1. Bi impurity at the Σ5 (210)[001] symmetric tilt grain boundary in face-centered cubic Cu, solute at its minimum-energy site, area per solute 0.86 nm²: r²SCAN shortest Bi-Cu distance from the solute 2.74 Å, Bader charge of the Bi solute 0.17 e, Voronoi volume of the Bi solute 15.4 Å³
2. Bi at the Cu(111)/α-Al2O3(0001) coincidence interface with Al-terminated α-Al2O3, site of lowest segregation energy, one solute atom per 0.72 nm², near-coincidence match of 13:4 surface cells, in-plane rotation 13.9°, misfit accommodated by straining Al2O3 -4.2% and -4.2%: r²SCAN (remark: an idealized interface, with no sites tried inside the Al2O3) shortest Bi-Cu distance from the solute 2.69 Å, shortest Bi-O distance from the solute 3.27 Å, shortest Bi-Al distance from the solute 3.46 Å, Bader charge of the Bi solute 0.29 e, Voronoi volume of the Bi solute 16.5 Å³